LaPtAg (space group Pmma) was studied in DFT-r2SCAN, where its average Bader volume of La equals 21.8 Å³, its average Bader volume of Pt equals 24.7 Å³ and its average Bader volume of Ag equals 25.6 Å³.

AlCuSc3 (space group Cmcm, No. 63) was studied in DFT-r2SCAN, where its electronic DOS at the Fermi energy equals 0.68 per eV per atom.

ZnLu2O4 (space group C2/m, No. 12) was studied in r2SCAN shifted to the HSE06 gap, where its threshold energy for direct absorption of 1 per micrometer equals 4.55 eV, its calculated excess of the optical onset over the energy gap equals 0.15 eV, its threshold energy for direct absorption of 10 per micrometer equals 6.12 eV, its 589 nm absorption coefficient due to k-conserving transitions equals 0.00 per μm and its ideal solar conversion efficiency of a 0.5 micron thick PV cell without phonon-assisted absorption equals 0.0 %.

Within r2SCAN shifted to the HSE06 gap, BaTeF6 (space group Fdd2, No. 43) is found to have a threshold energy for direct absorption of 1 per micrometer of 7.15 eV, a calculated excess of the optical onset over the energy gap of 0.03 eV, a threshold energy for direct absorption of 10 per micrometer of 7.24 eV, a 589 nm absorption coefficient due to k-conserving transitions of 0.00 per μm and an ideal solar conversion efficiency of a 0.5 micron thick PV cell without phonon-assisted absorption of 0.0 %.

Ra2PI (space group R-3m, No. 166) was studied in r2SCAN+rVV10, where its electron effective mass mn* (density of states) equals 1.1 m0, its Nc at room temperature equals 3e+19 per cm³, its energy offset of the second conduction band from the first equals 1.74 eV, its effective mass of a hole (m*h) equals 6.3 m0, its mdh* equals 12 m0 and its effective density of states in the valence band at room temperature equals 1.1e+21 per cm³.

PbMnSe2O8 (space group R32, No. 155) was studied in DFT-HSE06, where its calculated VBM–CBM gap equals 4.2 eV.

Pt12Fe3W (space group P4/mmm, No. 123) was studied in DFT-r2SCAN, where its calculated VBM–CBM gap equals 0.0 eV.

Within r2SCAN+U, Ag3FeF7 (space group Cmmm) is found to have a shortest Fe–F bond length of 1.92 angstrom and a shortest Ag–F bond length of 2.17 angstrom.